Calculated properties

Crystal	System	Functional	Remark	ΔG(separated reactants → product complex) at 25 °C [kJ/mol]
aqueous cleavage of the Si-O bond of Si(OPO(OH)2)(OSiH3)2-OSiH3 (a cluster model of SiO2) by water (helped by H3PO4)	3 added explicit waters, c(etchant) = 1 mol/L, along the associative path	r²SCAN-D4/SMD//B3LYP-D4	this method missed its lab check	-1.7